Calculated properties

Compound & Case & Theory & Remark & Result \\
\hline
Si2N2O (amorphous) & reaction Si-N + HF → Si-F + H-N of one molecule with one Si-N bond, attack on Si bonded to 3 N and 1 O, cleaving one 1.63 Å bond to N that bridges 2 Si at 126°, site chosen for low TS energy & PBE0-D3(BJ) on r2SCAN+rVV10 geometries & a learned potential made the glass; the molecule splits at another bond first; the attacked bond doesn't fully break & computed product-state energy gap of the cell at the Gamma point 5.67 eV \\
amorphous Si-O-C network in which 9% of the atoms are C and none are H (model stoichiometry Si42C10O64) & reaction Si-C + H2 → Si-H + H-C of one molecule with one Si-C bond, at one bond of length 2.05 Å chosen for a low saddle-point energy, nearest neighbours 2 O and 2 C for the attacked Si and 4 Si for the leaving C (at 100°, 101° and 113° relative to the bond) & PBE0-D3(BJ) on r2SCAN+rVV10 geometries & the glass is a bond-switching model & computed Eg (Γ point, unreacted cell without the molecule) 6.71 eV; computed zone-center band gap of the supercell with the intact molecule next to the reaction site 6.73 eV; computed supercell bandgap at the Γ point in the transition state 5.46 eV; computed product-state energy gap of the cell at the Gamma point 6.68 eV \\
phosphosilicate glass (P/Si molar ratio 0.125, simulated as Si32P4O74) & reaction P-O + H2O → P-OH + H-O of one molecule with one P-O bond, for one 1.56 Å P–O bond chosen for a low-energy transition state, attacked P bonded to 4 O, leaving O bonded to 1 P and 1 Si with a bond angle of 153° & PBE0-D3(BJ) on r2SCAN+rVV10 geometries & the glass is a bond-switching model & computed Eg (Γ point, unreacted cell without the molecule) 7.85 eV; computed zone-center band gap of the supercell with the intact molecule next to the reaction site 7.66 eV; computed product-state energy gap of the cell at the Gamma point 7.76 eV \\
hydrogenated amorphous silicon carbide (SiC:H) with 42% H (modelled as Si40C44H60) & reaction Si-C + H2 → Si-H + H-C of one molecule with one Si-C bond, at one 1.88 Å bond picked as typical, with the attacked Si bonded to 1 H and 3 C, and the leaving C to 2 H and 2 Si at angles of 108°, 111° and 112° to the bond & r2SCAN+rVV10 & the glass is a bond-switching model & computed Eg (Γ point, unreacted cell without the molecule) 3.07 eV; computed zone-center band gap of the supercell with the intact molecule next to the reaction site 3.07 eV; computed supercell bandgap at the Γ point in the transition state 3.05 eV; computed product-state energy gap of the cell at the Gamma point 2.97 eV \\
SiO2 (amorphous) & reaction Si-O + CH3OH → Si-OCH3 + H-O of one molecule with one Si-O bond, attack at the Si of one SiO4 unit, 1.63 Å bond taken as typical, leaving O shared by 2 Si with a bridging angle of 126° & PBE0-D3(BJ) on r2SCAN+rVV10 geometries & a learned potential made the glass & computed Eg (Γ point, unreacted cell without the molecule) 8.25 eV; computed zone-center band gap of the supercell with the intact molecule next to the reaction site 6.82 eV; computed product-state energy gap of the cell at the Gamma point 7.79 eV \\
fluorosilicate glass (SiOF) with 7% F (modelled as Si36F8O68) & reaction Si-O + HF → Si-F + H-O of one molecule with one Si-O bond, at one 1.62 Å bond picked for a low transition state, with the attacked Si bonded to 1 F and 3 O, and the leaving O to 2 Si at an angle of 122° to the bond & PBE0-D3(BJ) on r2SCAN+rVV10 geometries & the glass is a bond-switching model; the attacked bond doesn't fully break & computed supercell bandgap at the Γ point in the transition state 8.40 eV; computed product-state energy gap of the cell at the Gamma point 8.39 eV \\
ZrSiO4 (amorphous) & reaction Zr-O + H2O → Zr-OH + H-O of one molecule with one Zr-O bond, one 2.02 Å bond screened for low product energy, nearest neighbours 6 O for the attacked Zr and 3 Zr for the leaving O, whose remaining bonds lie 92° and 159° from this one & PBE0-D3(BJ) on r2SCAN+rVV10 geometries & a learned potential made the glass; the attacked bond doesn't fully break & computed product-state energy gap of the cell at the Gamma point 6.07 eV \\
borophosphosilicate glass with three B and two P to 14 Si (modelled as Si28B6P4O75) & reaction Si-O + H2O → Si-OH + H-O of one molecule with one Si-O bond, at one 1.66 Å bond picked for a low transition state, with the attacked Si bonded to 4 O, and the leaving O to 1 P and 1 Si at an angle of 123° to the bond & PBE0-D3(BJ) on r2SCAN+rVV10 geometries & the glass is a bond-switching model; the molecule splits at another bond first & computed product-state energy gap of the cell at the Gamma point 7.80 eV \\